First-principles data

* L12 VPt3, Ir incorporated on the Pt sublattice, 1 in 24: DFT (r2SCAN) (remark: doubtful) a 3.894 Å, average distance from the dopant site to its 12 nearest neighbors 2.734 Å, atomic volume change ΔΩ/Ω0 -0.348 %
* A15 Nb3Pt [Pm-3n], Y substituting for Pt, 1 in 8: DFT (r2SCAN) a 5.207 Å, average distance from the dopant site to its 12 nearest neighbors 2.990 Å, atomic volume change ΔΩ/Ω0 2.059 %
* tetragonal barium orthogermanate (Ba2GeO4) [I4/mmm, no. 139], Y incorporated on the Ba sublattice, 1 in 10: DFT (r2SCAN) a 3.960 Å, c lattice constant 13.23 Å, average distance from the dopant site to its 9 nearest neighbors 2.548 Å, atomic volume change ΔΩ/Ω0 -0.191 %
* trigonal MgZn3S3Te [P3m1, no. 156]: DFT (r2SCAN) a 3.992 Å, c lattice constant 26.07 Å
* tetragonal Co-Ni-Cu compound CoNi5Cu4 [P4/mmm, no. 123], Zn incorporated on the Cu sublattice (site 2 of 2), 25% Zn: DFT (PBEsol) a 2.507 Å, c lattice constant 17.25 Å, average distance from the dopant site to its 12 nearest neighbors 2.501 Å, atomic volume change ΔΩ/Ω0 1.317 %
* triclinic PtSi3As2 [P1, no. 1], Pd incorporated on the Pt sublattice (site 2 of 2), 1 in 6: DFT (r2SCAN) a 4.980 Å, lattice constant b 5.683 Å, c lattice constant 8.329 Å, average distance from the dopant site to its 6 nearest neighbors 2.476 Å, atomic volume change ΔΩ/Ω0 0.104 %
* MgTiPdIn [P4mm], Co substituting for Pd, 12.5% Co: DFT (r2SCAN) a 3.093 Å, c lattice constant 7.540 Å, average distance from the dopant site to its 12 nearest neighbors 2.832 Å, atomic volume change ΔΩ/Ω0 -0.591 %
* cubic Cs2VF6 (cesium vanadium fluoride) [Fm-3m, no. 225], Sb incorporated on the vanadium sublattice, 1 in 4: DFT (r2SCAN) a 9.056 Å, average distance from the dopant site to its 6 nearest neighbors 1.895 Å, atomic volume change ΔΩ/Ω0 2.606 %
* rhombohedral CaY2SnO6 (calcium yttrium tin oxide) [R3, no. 146]: DFT (r2SCAN) a 5.678 Å, c lattice constant 14.92 Å
* triclinic La2W2O9 (lanthanum tungsten oxide) [P-1, no. 2], Ba incorporated on the La sublattice (site 2 of 2), 1 in 4: hybrid DFT (HSE06) a 7.205 Å, lattice constant b 7.371 Å, c lattice constant 7.399 Å, average distance from the dopant site to its 9 nearest neighbors 2.727 Å, atomic volume change ΔΩ/Ω0 3.592 %
* cubic Ti-Cr-Co compound Ti2CrCo [Fm-3m, no. 225], Mn incorporated on the Ti sublattice, 1 in 16: DFT (r2SCAN) (remark: doubtful) a 6.008 Å, average distance from the dopant site to its 8 nearest neighbors 2.563 Å, atomic volume change ΔΩ/Ω0 -0.726 %
* rhombohedral carbon (C) [R-3m, no. 166]: r2SCAN+rVV10 a 2.455 Å, c lattice constant 20.50 Å
* ilmenite nickel titanium oxide [R-3, no. 148], Cl incorporated on the O sublattice, 1 in 24: DFT (r2SCAN) (remark: not the ground state) a 5.066 Å, c lattice constant 13.91 Å, average distance from the dopant site to its 4 nearest neighbors 2.293 Å, atomic volume change ΔΩ/Ω0 3.060 %
* rhombohedral Ca3MoO6 (calcium molybdenum oxide) [R-3, no. 148]: DFT (r2SCAN) a 9.347 Å, c lattice constant 10.94 Å
* rhombohedral NdTlSe2 (neodymium thallium selenide) [R-3m, no. 166]: DFT (PBEsol) (remark: not the ground state) a 4.237 Å, c lattice constant 22.53 Å, mass density 7.205 g/cm3, mean nearest-neighbor separation 3.003 Å, minimum distance between any two atoms 2.913 Å; vs experimental value: a = 4.32, c = 23.07 Å (α-NaFeO2 type)
* SrAl2Se4 [Cccm], Sn substituting for Al, 1 in 16: DFT (r2SCAN) a 6.288 Å, lattice constant b 11.03 Å, c lattice constant 11.07 Å, average distance from the dopant site to its 4 nearest neighbors 2.680 Å, atomic volume change ΔΩ/Ω0 1.119 %
* orthorhombic GaAl5P3As3 [Pmm2, no. 25]: DFT (r2SCAN) a 3.940 Å, lattice constant b 3.941 Å, c lattice constant 16.70 Å
* monoclinic Pt-Cu compound Pt2Cu5 [C2/c, no. 15]: DFT (r2SCAN) a 11.67 Å, lattice constant b 4.458 Å, c lattice constant 6.843 Å, mass density 13.22 g/cm3, mean nearest-neighbor separation 2.551 Å, lattice angle β of the conventional cell 92.91 degrees
* monoclinic TaNb4N5 (tantalum niobium nitride) [Cm, no. 8]: DFT (r2SCAN) a 7.698 Å, lattice constant b 2.951 Å, c lattice constant 10.04 Å, lattice angle β of the conventional cell 107.8 degrees
* NbPdSi [Pnma], Li substituting for Si, 12.5% Li: DFT (r2SCAN) a 6.475 Å, lattice constant b 3.730 Å, c lattice constant 7.444 Å, average distance from the dopant site to its 9 nearest neighbors 2.595 Å, atomic volume change ΔΩ/Ω0 -0.517 %
* tetragonal Mg-Pd-Zn compound MgPd2Zn [P4/mmm, no. 123]: DFT (PBEsol) a 4.105 Å, c lattice constant 3.429 Å, mass density 8.695 g/cm3, mean nearest-neighbor separation 2.674 Å, mean nearest-neighbour (NN) distance of palladium for a coordination number of 12 2.750 Å
* orthorhombic GaAl2P2Sb [Imm2, no. 44]: DFT (r2SCAN) a 4.029 Å, lattice constant b 4.031 Å, c lattice constant 17.06 Å
* rhombohedral Co-Pd-Ni compound CoPd2Ni5 [R3m, no. 160]: DFT (PBEsol) a 2.563 Å, c lattice constant 49.10 Å
* Ga2Se2Te [I41md], Pt substituting for Ga, 1 in 16: hybrid DFT (HSE06) a 7.398 Å, c lattice constant 10.83 Å, average distance from the dopant site to its 4 nearest neighbors 2.490 Å, atomic volume change ΔΩ/Ω0 0.340 %